hydroxylated monoclinic HfO2(-111), with 2.3 terminal OH and 2.3 bridging OH per nm², those unreacted O-H bonds that were held in place (4 per cell) around the step O-MoF5* + H2O → O-MoF4(OH)* + HF (earlier: MoF6 binds at O-H and loses F as HF), 1.3 nm² cell
functional: finite-field PBEsol
remark: not checked against measurements; other bonds also changed, which the equation doesn't show; the product may have lower forms; each bond is taken as a local mode
post-reaction IR intensity summed over their stretching modes, with the field perpendicular to the surface: 48 km/mol